{"compound": "ordinary bond between two As atoms in the near-interface region of Al₂O₃ on (001)-oriented, As-terminated In₀.₅Ga₀.₅As", "system": "1.2 Å into the In0.5Ga0.5As from interface 1, the upper As-terminated (001) face of In0.5Ga0.5As against Al2O3, total charge 0, reaction: among the atoms of As-As + NH3, a step that breaks As-Al, O-Al and N-H and forms As-H", "method": "RPBE", "remark": "one path at one site in one model; a more direct path may be much lower; not checked against measurements", "energy of the transition state relative to the neutral site alone and NH3 in the gas [eV]": 1.84}